Calculated properties

tetragonal SnGa2Au5La in #123, Zn-on-Ga substitution, substituted fraction x = 1/8 by HSE12s -> density of states within about 0.4 eV of the Fermi energy 0.342 states/eV per atom
orthorhombic MgH2OCl2(001) slab in #62, slab thickness = 5.6 Å by HSE12 -> computed E_gap 5.72 eV
trigonal In3Cu8Ag in #156, neutral vacancy on the In sublattice (next to 12 Cu and 4 In), pure-element reservoirs, 36-atom supercell by PET-OMAD-S (machine-learned potential) -> formation energy E_f 1.14 eV
hexagonal CaSr5 in #189 by PBEsol -> V/N 50.2 Å³ per atom
orthorhombic ZrKF5 in #71, neutral O in an interstitial position, pure-element reservoirs, 28-atom supercell by r2SCAN+D3(BJ)-ATM (remark: doubtful) -> formation energy E_f 2.30 eV
monoclinic CuCrBa4F12 in #12 by r2SCAN0 (remark: doubtful: it includes the strain energy of another functional's geometry) -> E_mix (ref. Ba2CuF6 and Ba2CrF6, both Cmce) -19.31 meV atom⁻¹
monoclinic Sn2Mg2GeO8 in #12, Si-on-Sn substitution, substituted fraction x = 1/4 by r2SCAN -> unit-cell edge length a 11.64 angstrom, b lattice parameter 3.071 angstrom, length of lattice vector c 9.681 angstrom, average distance from the impurity site to the 6 nearest atoms 2.012 angstrom, per-atom volume change ΔV/V_0 -3.279 %
monoclinic Ge3Si7C2 in #8, S-on-C substitution (next to 2 Ge and 2 Si), substituted fraction x = 1/6 by TM (remark: doubtful: it includes the strain energy of another functional's geometry) -> substitutional energy -0.42 eV
monoclinic AuFeSb4(010) slab in #14, slab thickness = 12.8 Å by SCAN+rVV10 -> density of states within about 0.2 eV of the Fermi energy 0.370 states/eV per atom, spin polarisation near the Fermi level 13.94 %, maximum spin magnetic moment on a single atom 1.873 Bohr magnetons
η-trimanganese dinitride by PBEsol+DMFT (remark: not the ground state) -> largest screened d-shell local moment in the paramagnetic phase 4.091 Bohr magnetons, largest instantaneous d-shell magnetic moment 4.212 Bohr magnetons
Fe2RuB3 in R32 by HISS -> density of states within about 0.4 eV of the Fermi energy 0.247 states/eV per atom, E_mix (ref. RuB and FeB, both P-6m2) 54.13 meV atom⁻¹
orthorhombic VMo3Te8 in #44, neutral Mo antisite on the Te site (site 3 of 4), 24-site supercell by rVV10 -> density of states within about 0.4 eV of the Fermi energy 0.533 states/eV per atom, spin polarisation near the Fermi level -9.21 %, total spin moment per cell 1.224 Bohr magnetons, maximum spin magnetic moment on a single atom 0.639 Bohr magnetons